Calculations on a hexagonal Ti-Ta compound Ti₅Ta(101̄0) slab in P6̄2m (8.7 Å slab) with r2SCAN-L (remark: doubtful: the cells may differ in a second way, such as a distortion that only some of them made, so their differences needn't come from the stated change) yield a work function Φ of 3.21 eV. Calculations on monoclinic Mg-Ag-Sn compound MgAg₈Sn₂ in C2/m with r2SCAN meta-GGA yield a DOS within ~0.4 eV of EF of 0.261 states/eV per atom. With GGA-PBEsol, we obtain for a V_Pt⁰ center (next to 7 Ag and 5 Pt) in monoclinic Pt-Ag compound Pt₅Ag₆ in Cm (33-atom supercell, Ag-rich conditions) an energy of formation of 1.52 eV. Calculations on a tetragonal Ru-Co-Cu compound RuCoCu₂(110) slab in P4/mmm (7.1 Å slab) with HSE06 hybrid DFT (remark: doubtful) yield a work function Φ of 4.32 eV.